Calculated properties

| crystal | space group | method | remark | bulk elastic modulus [GPa] |
|---|---|---|---|---|
| ordered Y4CSe1.5S0.5 | C2/m | PET-OMAD-S (machine-learned potential) | - | 67 |
| IrNiCu2Ag3 | Cm | MACE-MPA-0 (machine-learned potential) | - | 124 |
| RuCoNiAl | I-4m2 | MACE-MPA-0 (machine-learned potential) | - | 190 |
| In3PAs2 | P-3m1 | PBEsol | - | 75 |
| WNi2Co | Ama2 | r²SCAN | - | 282 |
| Ir2PtCo3 | P4/mmm | PET-OMat-S (machine-learned potential) | - | 143 |
| Ba6SbAsCl2Br4 | I4/mmm | PET-MAD-S 1.6 (machine-learned potential) | - | 25 |
| IrCu2Al4 | Cmmm | HSE06 | - | 144 |
| MgLaNi2As2 | P-3m1 | SevenNet-l3i5 (machine-learned potential) | - | 94 |
| ordered YSc2In0.5Ga0.5C | I4/mmm | PET-OMAD-S (machine-learned potential) | - | 91 |
| Co2Pt2Ni5 | C2/m | PET-OMat-S (machine-learned potential) | - | 185 |
| Mn3Sb2 | R-3m | r²SCAN | doubtful | 47 |